{"compound": "LaYTe3", "space_group": "Cmcm", "method": "DFT-r2SCAN", "energy cost of the most favourable interchange of two atoms of different species [eV]": 0.70}
{"compound": "Cu3AsSeS3", "space_group": "Cm", "method": "DFT-r2SCAN", "energy cost of the most favourable interchange of two atoms of different species [eV]": 1.25}
{"compound": "PrMnSi", "space_group": "P4/nmm", "method": "DFT-r2SCAN", "energy cost of the most favourable interchange of two atoms of different species [eV]": 2.08}
{"compound": "chalcopyrite AgAlSe2", "method": "DFT-HSE06", "energy cost of the most favourable interchange of two atoms of different species [eV]": 1.85}
{"compound": "LiPa3O8", "space_group": "C2", "system": "elements: metals", "method": "DFT-r2SCAN", "energy cost of the most favourable interchange of two atoms of different species [eV]": 0.69}
{"compound": "A15 Nb3Te", "method": "r²SCAN+rVV10", "energy cost of the most favourable interchange of two atoms of different species [eV]": 2.13}
{"compound": "MnCo4", "space_group": "I4/m", "method": "DFT-r2SCAN", "energy cost of the most favourable interchange of two atoms of different species [eV]": -0.02}
{"compound": "CuZn3InS5", "space_group": "P1", "method": "r²SCAN+rVV10", "energy cost of the most favourable interchange of two atoms of different species [eV]": 0.07}
{"compound": "AgMg2AlS4", "space_group": "I-42m", "method": "r²SCAN+rVV10", "energy cost of the most favourable interchange of two atoms of different species [eV]": 0.53}
{"compound": "MnCoB", "space_group": "Fmmm", "method": "DFT-r2SCAN", "energy cost of the most favourable interchange of two atoms of different species [eV]": -0.40}
{"compound": "TcAl2", "space_group": "Immm", "method": "DFT-r2SCAN", "energy cost of the most favourable interchange of two atoms of different species [eV]": 0.59}
{"compound": "TiAl2", "space_group": "P63/mmc", "system": "elements: metals", "method": "DFT-r2SCAN", "energy cost of the most favourable interchange of two atoms of different species [eV]": 2.05}
{"compound": "AgZnGaSe3", "space_group": "Cm", "method": "r²SCAN+rVV10", "energy cost of the most favourable interchange of two atoms of different species [eV]": 0.16}
{"compound": "Mo2MnB2", "space_group": "P4/mbm", "method": "DFT-r2SCAN", "energy cost of the most favourable interchange of two atoms of different species [eV]": 1.43}
{"compound": "HgCd2Te3", "space_group": "Cc", "method": "DFT-r2SCAN", "energy cost of the most favourable interchange of two atoms of different species [eV]": -0.01}
{"compound": "Hg2CdTe2Se", "space_group": "P3m1", "system": "elements: metals", "method": "DFT-r2SCAN", "energy cost of the most favourable interchange of two atoms of different species [eV]": 0.13}
{"compound": "SrAl4", "space_group": "I4/mmm", "method": "DFT-r2SCAN", "remark": "another defect is cheaper", "energy cost of the most favourable interchange of two atoms of different species [eV]": 3.82}
{"compound": "PdSn", "space_group": "Pnma", "method": "DFT-r2SCAN", "energy cost of the most favourable interchange of two atoms of different species [eV]": 2.20}
{"compound": "TcSi", "space_group": "P213", "method": "DFT-r2SCAN", "energy cost of the most favourable interchange of two atoms of different species [eV]": 1.96}
{"compound": "PtIn2", "space_group": "Fm-3m", "method": "DFT-r2SCAN", "energy cost of the most favourable interchange of two atoms of different species [eV]": 2.59}
{"compound": "ZrZn3", "space_group": "P63/mmc", "method": "DFT-r2SCAN", "energy cost of the most favourable interchange of two atoms of different species [eV]": 2.53}
{"compound": "Co8Sn", "space_group": "I4/mmm", "method": "DFT-r2SCAN", "energy cost of the most favourable interchange of two atoms of different species [eV]": 0.48}
{"compound": "FeAs", "space_group": "P63/mmc", "method": "DFT-r2SCAN", "remark": "another defect is cheaper", "energy cost of the most favourable interchange of two atoms of different species [eV]": 2.96}
{"compound": "LaPdIn2", "space_group": "Cmcm", "system": "elements: metals", "method": "DFT (LDA)", "energy cost of the most favourable interchange of two atoms of different species [eV]": 0.68}